1. Cs2BeAlTiO4(AsO4) (space group Pc, no. 7): r²SCAN computed electronic band gap 4.77 eV
2. Ca6Ga2As2Se5 (space group R-3m): DD-r2SCANH with spin-orbit coupling computed electronic band gap 1.36 eV
3. Rh2BiSb (space group Pmn2_1, no. 31): HSE computed electronic band gap 0.00 eV
4. GaAlSb2 (space group I-42d, no. 122): HSE06 with spin-orbit coupling computed electronic band gap 1.19 eV
5. CsRbLiPO4 (space group Pnma): HSE computed electronic band gap 5.80 eV
6. Li4GaAl3O8 (space group P1, no. 1): r²SCAN computed electronic band gap 5.30 eV
7. LiScHf4Zr15O39 (space group P1): G0W0 with spin-orbit coupling computed electronic band gap 2.69 eV
8. K2Li3MnO4 (space group I4_1/acd, no. 142): r2SCANh computed electronic band gap 2.63 eV
9. Sn3GeW4O16 (space group R3, no. 146): r2SCANh computed electronic band gap 4.62 eV
10. MgAl4SiAs6 (space group I-42d, no. 122): HSE computed electronic band gap 2.01 eV
11. TiVGa6 (space group P4/mmm, no. 123): HSE computed electronic band gap 0.00 eV
12. InP3 (space group R-3m): HSE computed electronic band gap 0.00 eV
13. GeAs2Te4 (space group R-3m, no. 166): HSE computed electronic band gap 0.48 eV
14. ScTa2O5N (space group P2_1/c, no. 14): HSE computed electronic band gap 3.81 eV
15. Ca7Zn16GeSb16 (space group C2/m): HSEsol computed electronic band gap 0.57 eV
16. Ag2CuAsO4 (space group P1, no. 1): HSE computed electronic band gap 1.07 eV